Simulation summary

Y₂LaSe₃ (P3̄m1, trigonal) | r2SCAN+rVV10 | plasma frequency ω_p 5.17 eV | √⟨v_F²⟩ 6.92 ×10⁵ m/s | ρ·λ 14.2 ×10⁻¹⁶ Ω m² | lowest free-carrier plasma energy 5.00 eV | plasma frequency along the direction where it is highest 5.49 eV | figure of merit ρλ along the optimal transport axis 12.8 ×10⁻¹⁶ Ω m²
Ra3CdTa2O9 (P-3m1) | r2SCAN | nearest-neighbour Ta–O distance 1.92 angstrom | nearest-neighbour Cd–O distance 2.30 angstrom | nearest-neighbour Ra–O distance 2.94 angstrom
LiCmF₄ (I4₁/a, tetragonal) | r2SCAN | nearest-neighbour Li–F distance 1.89 angstrom | Cm–F nearest-neighbor distance 2.34 angstrom
Be₁₃Dy (Fm3̄c, cubic) | r2SCAN | n(Dy 5d) per atom summed over filled states 2.0 | band center ε_5d − E_F of occupied Dy states -2.54 eV